r2SCAN, for the best-conducting or the mean polarisation gives B8 beryllium telluride (remark: above a zero of ε1 at 0.69 eV that is too damped to count) a lowest plasmon excitation energy (polarization-averaged or polarized along the best-conducting direction) of 17.95 eV.
r2SCAN+rVV10, for the best-conducting or the mean polarisation predicts that FeHf4S8 (space group F-43m) (wavelength: 555, thickness: 200) (remark: above a zero of ε1 at 1.23 eV that is too damped to count) has a lowest plasmon excitation energy (polarization-averaged or polarized along the best-conducting direction) of 20.16 eV.
r2SCAN+rVV10, for the best-conducting or the mean polarisation predicts that rhombohedral Ta₃C₂ (space group No. 166) (remark: above a zero of ε1 at 1.62 eV that is too damped to count) has a lowest plasmon excitation energy (polarization-averaged or polarized along the best-conducting direction) of 22.86 eV.
r2SCAN, for the best-conducting or the mean polarisation gives WAl2C2O (space group R3m) (remark: above a zero of ε1 at 0.39 eV that is too damped to count) a lowest plasmon excitation energy (polarization-averaged or polarized along the best-conducting direction) of 7.68 eV.
r2SCAN+rVV10, for the best-conducting or the mean polarisation predicts that Mg3Pt4In8 (space group Pm-3m) has a lowest plasmon excitation energy (polarization-averaged or polarized along the best-conducting direction) of 12.27 eV.
r2SCAN, for the best-conducting or the mean polarisation predicts that cubic TaCaN₂ (space group No. 227) has a lowest plasmon excitation energy (polarization-averaged or polarized along the best-conducting direction) of 2.16 eV.
r2SCAN, for the best-conducting or the mean polarisation gives rhombohedral TaHfCN (space group No. 166) (remark: above a zero of ε1 at 2.83 eV that is too damped to count) a lowest plasmon excitation energy (polarization-averaged or polarized along the best-conducting direction) of 23.16 eV.
r2SCAN, for the best-conducting or the mean polarisation predicts that cubic Bi₄AgBa₃O₁₂ (space group No. 204) has a lowest plasmon excitation energy (polarization-averaged or polarized along the best-conducting direction) of 1.81 eV.
r2SCAN, for the best-conducting or the mean polarisation gives MgAl5 (space group P63/mmc) a lowest plasmon excitation energy (polarization-averaged or polarized along the best-conducting direction) of 15.12 eV.
PBEsol, for the best-conducting or the mean polarisation gives ZrTaC2 (space group R-3m) (wavelength: 633, thickness: 10) (remark: above a zero of ε1 at 1.78 eV that is too damped to count) a lowest plasmon excitation energy (polarization-averaged or polarized along the best-conducting direction) of 17.01 eV.
r2SCAN, for the best-conducting or the mean polarisation predicts that cubic Y₃S₃Cl (space group No. 221) has a lowest plasmon excitation energy (polarization-averaged or polarized along the best-conducting direction) of 1.92 eV.
r2SCAN, for the best-conducting or the mean polarisation predicts that NaCaCu2O4 (space group I4/mmm) (remark: above a zero of ε1 at 1.89 eV that is too damped to count) has a lowest plasmon excitation energy (polarization-averaged or polarized along the best-conducting direction) of 2.98 eV.
r2SCAN+rVV10, for the best-conducting or the mean polarisation gives Sc3Se4 (space group Cmmm) a lowest plasmon excitation energy (polarization-averaged or polarized along the best-conducting direction) of 1.20 eV.
r2SCAN, for the best-conducting or the mean polarisation predicts that trigonal Sc₄Ca₃Li₂O₈ (space group No. 164) (remark: above a zero of ε1 at 0.31 eV that is too damped to count) has a lowest plasmon excitation energy (polarization-averaged or polarized along the best-conducting direction) of 2.94 eV.
r2SCAN, for the best-conducting or the mean polarisation predicts that tetragonal Ga₂Bi₅O₅F₆ (space group No. 123) (wavelength: 555, thickness: 200) has a lowest plasmon excitation energy (polarization-averaged or polarized along the best-conducting direction) of 0.99 eV.
r2SCAN, for the best-conducting or the mean polarisation predicts that hexagonal Nd₃SrTe₄ (space group No. 186) (remark: above a zero of ε1 at 1.97 eV that is too damped to count) has a lowest plasmon excitation energy (polarization-averaged or polarized along the best-conducting direction) of 14.83 eV.